Calculated properties

CH3CH2C on N/Ti-terminated TiN(100) / rev-vdW-DF2 / smallest bond length between C of the adsorbate and N of the surface 1.41 angstrom / smallest bond length between C of the adsorbate and Ti of the surface 2.16 angstrom / longest C-C bond length in the adsorbate 1.54 angstrom / r_max(C–H), adsorbate-internal bonds 1.11 angstrom
polar orthorhombic (space group No. 29) ZrO2 co-substituted with Y (3.12% of cation sites) and Ga (3.12% of cation sites) plus compensating O-site vacancies (1.56% of O sites), σ = 0, single SQS configuration, Zr30YGaO63 / r2SCAN+rVV10 / CN_eff(O) 3.3 / average first-shell bond length of O 2.138 angstrom